Simulation summary

Compound  Symmetry  Theory  Remark  Formation energy from the elements [eV atom⁻¹]
Rh-Ga-Sn compound Rh2Ga2Sn  P-3m1  r²SCAN+SOC  -  -0.47
W4TiC5 (tungsten titanium carbide)  P-6m2  rVV10  doubtful: it includes the strain energy of another functional's geometry  -0.13
Hg4STe3  P3m1  PET-MAD-S 1.6 (machine-learned potential)  -  -0.18
MgTi2Au3  P4/mmm  mBEEF  -  -0.63
LaRu2In2C (lanthanum ruthenium indium carbide)  P4/mmm  HSE06 hybrid DFT  -  -0.27
Mo-Co-Rh-Al compound MoCoRh5Al  Pmmm  GGA-PBEsol  -  -0.36
LiAgAl2Te4  I-4  GGA-PBEsol  -  -0.48
Hf3SSeTe4  P3m1  r²SCAN+rVV10  -  -1.21